{"formula": "Mg diffusion along the Σ7(321)[-111] STGB in fcc Rh", "xc": "RPBE", "remark": "the same calculation in r2SCAN missed its lab check", "relative energy of substitutional Mg, referenced to the most stable Mg state there [eV]": 0.00, "relative energy of the substitutional Mg–vacancy pair on Rh sites, referenced to the most stable Mg state there [eV]": 0.45, "interstitial or interstitialcy Mg defect energy, with the most stable Mg state there as zero [eV]": 1.35}